ThHfI₈ in I-4m2 by PBEsol → Debye temperature ΘD from the average sound velocity 164.6 K
Ba6Cu2AuBi3 in Immm by LDA (remark: doubtful: it includes the strain energy of another functional's geometry) → ΔEf -0.59 eV atom⁻¹
Ir₂VTaO₈ in Immm, +0.5% biaxial strain in the (001) plane by PET-OMat-S (machine-learned potential) → lowest zone-centre optic mode frequency (negative when imaginary) 105.2 cm⁻¹
Mg3Cd3Se5Te in P3m1, -2.4% uniaxial strain along [0001] by PBEsol (remark: without LO-TO splitting) → highest Γ-point phonon frequency 303 cm⁻¹
Cs2CaMgBi2 in P-4m2 by r2SCAN0 → computed minimum direct band gap 2.108 eV
Li2TiTeO6 in R3 by r2SCAN → static relative permittivity 14.4
Ga₂MgTe₄ in P-42m by PBEsol+D3(BJ)-ATM → ΔEf -0.37 eV atom⁻¹
ordered Hg₀.₂₅Zn₀.₇₅Te in R3m by LDA → lowest zone-centre optic mode frequency (negative when imaginary) 22.94 cm⁻¹
MgLi₂GeTe₄ in I-4 by PBEsol → static relative permittivity 9.4
Ca₂NaAsO in P4/mmm by SOGGA → lowest zone-centre optic mode frequency (negative when imaginary) 103.3 cm⁻¹
ZnIn2SnP4 in I-42m by PBEsol → ΔEf -0.19 eV atom⁻¹
Al₄GaP₂As₃ in I-4m2, +0.75% uniaxial strain along [110] by r2SCAN → length of lattice vector a 3.965 Å, c-axis length 27.90 Å, calculated density 3.517 g/cm3, average nearest-neighbour interatomic distance 2.418 Å, minimum first-shell distance around Ga 2.393 Å, longest center-to-vertex distance in the Ga coordination polyhedron 2.393 Å
Mg₂Ag₂Sr₃P₄ in P-3m1 by r2SCAN → elastic constant C13 28.63 GPa, elastic constant C33 93.65 GPa, elastic constant C44 39.63 GPa, Poisson's ratio (Voigt–Reuss–Hill average) 0.219, polycrystalline P-wave velocity 5.256 km/s, speed of sound (shear waves, polycrystal) 3.151 km/s
In₄BP₃Sb₂ in Cm by HSEsol → harmonic average of the effective mass of holes over crystal directions 0.146 m0
FeCuC5N6O in I4mm by WC → total magnetic moment per atom 0.07 Bohr magnetons per atom
RuWTa₂ in F-43m by r2SCAN → D(E) averaged from about 0.2 eV below to about 0.2 eV above EF 0.593 states/eV per atom, Fermi velocity averaged over the Fermi surface 3.283 10⁵ m/s, G_VRH 111.8 GPa, E_VRH 293.7 GPa, elastic constant C11 444.2 GPa, elastic constant C12 172.4 GPa
GaTa₂B in Cm by PBEsol → D(E) averaged from about 0.4 eV below to about 0.4 eV above EF 0.316 states/eV per atom
silver aluminum disulfide in P3m1, -0.8% biaxial strain in the (11-20) plane by PET-OMAD-S+D3(BJ) (machine-learned potential) → strain energy per atom 1.366 meV/atom, average in-plane normal stress (+ tensile, − compressive) -1.526 GPa
CaLiAs in P4/nmm by SevenNet-l3i5 (machine-learned potential) (remark: doubtful: it relaxed to a cell whose proportions differ from the given one's by over 8%) → lowest zone-centre optic mode frequency (negative when imaginary) -133.4 cm⁻¹
GeTi2SiSb2 in P-4m2 by HSE06 → D(E) averaged from about 0.2 eV below to about 0.2 eV above EF 0.363 states/eV per atom
SrBa₂S₃ in P-3m1 by optB88-vdW → V/N 30.8 A^3/atom
MgCN2 in R-3m, +1.5% biaxial strain in the (0001) plane by HSE06 → computed minimum direct band gap 5.773 eV, strain energy per atom 2.437 meV/atom, average in-plane normal stress (+ tensile, − compressive) 2.572 GPa
Al₉NbTaMo in Fmm2 by PBEsol (remark: without LO-TO splitting) → highest Γ-point phonon frequency 394 cm⁻¹
Zn₂Hg₂MgSe₅ in I-4m2 by MACE-MPA-0 (machine-learned potential) (remark: without LO-TO splitting) → highest Γ-point phonon frequency 282 cm⁻¹
Zn₂SrO₃ in Immm by PBEsol → length of lattice vector a 3.301 Å, b lattice parameter 4.255 Å, c-axis length 10.41 Å, calculated density 6.050 g/cm3, average nearest-neighbour interatomic distance 2.097 Å, minimum first-shell distance around Sr 2.633 Å
Hf2ZrCN2 in P3m1 by BLYP → D(E) averaged from about 0.2 eV below to about 0.2 eV above EF 0.279 states/eV per atom
ZnHg₂CdTe₄ in P3m1 by HSE06 → V/N 33.8 A^3/atom
Al₂SrC₂ in P-3m1, +2.4% biaxial strain in the (0001) plane by PBEsol on HSE06 bands + spin-orbit coupling → one-third of the trace of the electron mobility tensor at 300 K 194.4 cm²/(V s), average electron mobility in the strained plane at 300 K 244.2 cm²/(V s), cross-plane electron mobility (normal to the strained plane, 300 K) 94.68 cm²/(V s), isotropically averaged hole mobility (T = 300 K) 61.55 cm²/(V s), hole mobility at 300 K averaged over directions in the strained plane 73.88 cm²/(V s), out-of-plane hole mobility at 300 K (normal to the strain plane) 36.89 cm²/(V s)
CdSr₂AsSb in Cmc2₁, +1.5% biaxial strain in the (010) plane by DD-r2SCANH → computed band-gap energy 1.06 eV
AlGa₂InP₃Sb in Cm by SG4 → V/N 23.3 A^3/atom
2-manganese tetraphosphide by PBEsol → computed minimum direct band gap 0.604 eV [observed: MnP4 (monoclinic 8-layer (8L), C2/c): band gap 0.28 eV (single crystal, thermal gap, twice the resistivity activation energy, resistivity vs temperature)]
Al₃RhIr₂ in Cmmm, -1% biaxial strain in the (001) plane by SCAN+rVV10 → V/N 12.8 A^3/atom